Task: estimate the r²SCAN result for a Ga atom (bonded to 4 O; 2.60 Å from the defect) at interstitial H (charge +1; as a hydroxyl; nearest metals Zn at 2.6 Å, Ga at 2.6 Å, Zn at 2.7 Å, In at 2.8 Å and In at 3.2 Å) in amorphous phase of InGaZnO₄ (3 K/ps quench) (remark: not checked against measurements; a learned potential made the glass; includes a lasting rearrangement of the glass; without the cell's charged background, about 0.2 eV higher per unit of positive charge; with the core hole its sign may differ).
Answer: initial-state Ga 1s binding-energy shift (relative to its element's mean in the defect-free film) 0.12 eV and initial-state Ga 1s binding-energy shift (relative to the same atom without the defect) 0.45 eV